[DFT (r2SCAN)] hexagonal YIr6Ge3Si [P-6m2], (20-21) facet, IrSi termination above 3 Ir and, on the other side, Ge termination above 2 Ge: mean E_surf = 1.82 J/m², mean tensile surface stress averaged over in-plane directions = 2.7 N/m
[r²SCAN with HSE06 band edges] cubic RuTe2 [Pa-3], As_Te, in the growth limit that most favours this defect: energy of formation for net charge +1 with the electron chemical potential at the VBM = 0.80 eV, energy of formation for net charge -1 with the electron chemical potential at the VBM = 1.79 eV